DFT results

## triclinic Ba<sub>3</sub>As<sub>2</sub>P<sub>4</sub>N<sub>8</sub>O<sub>6</sub> in P-1, no. 2
DFT (r2SCAN) results
remark: without LO-TO splitting
maximum zone-center phonon frequency (no LO-TO splitting): 1181 cm^-1

## ZnPd2In in Fm-3m
hybrid DFT (HSE06) results
remark: without LO-TO splitting
maximum zone-center phonon frequency (no LO-TO splitting): 168 cm^-1

## orthorhombic LaNi<sub>2</sub>PC in Cmcm, no. 63
DFT (r2SCAN) results
remark: without LO-TO splitting
maximum zone-center phonon frequency (no LO-TO splitting): 656 cm^-1

## hexagonal Ni<sub>3</sub>Pb in P6<sub>3</sub>/mmc, no. 194
hybrid DFT (HSE06) results
remark: without LO-TO splitting
maximum zone-center phonon frequency (no LO-TO splitting): 239 cm^-1

## AsCsP₂Zn₄ in P4/mmm
MACE-MPA-0 (machine-learned potential) results
remark: without LO-TO splitting
maximum zone-center phonon frequency (no LO-TO splitting): 282 cm^-1

## cubic Sc<sub>5</sub>CuS<sub>8</sub> in F-43m, no. 216
DFT (PBEsol) results
remark: without LO-TO splitting
maximum zone-center phonon frequency (no LO-TO splitting): 379 cm^-1

## SrLa2O2F4 in I4/mmm
hybrid DFT (HSE06) results
remark: without LO-TO splitting
maximum zone-center phonon frequency (no LO-TO splitting): 572 cm^-1

## orthorhombic BaSeBr in Immm, no. 71
DFT (r2SCAN) results
remark: without LO-TO splitting
maximum zone-center phonon frequency (no LO-TO splitting): 274 cm^-1

## tetragonal Li<sub>2</sub>BaP<sub>2</sub> in I4/mmm, no. 139
DFT (PBEsol) results
remark: without LO-TO splitting
maximum zone-center phonon frequency (no LO-TO splitting): 396 cm^-1

## zinc orthosilicate phase III, +1% (010) biaxial strain
DFT (r2SCAN) results
remark: without LO-TO splitting
maximum zone-center phonon frequency (no LO-TO splitting): 1024 cm^-1

## monoclinic Zn<sub>2</sub>La<sub>2</sub>CuAgP<sub>4</sub> in Cm, no. 8
DFT (PBEsol) results
remark: without LO-TO splitting
maximum zone-center phonon frequency (no LO-TO splitting): 326 cm^-1

## RbAg2Cl3 in Immm
SevenNet-l3i5 (machine-learned potential) results
remark: without LO-TO splitting
maximum zone-center phonon frequency (no LO-TO splitting): 213 cm^-1